{"compound": "Sc2MgC", "space_group": "P3m1, no. 156", "method": "r²SCAN", "remark": "the magnetic order is undecided", "net magnetic moment [μB per atom]": 0.04}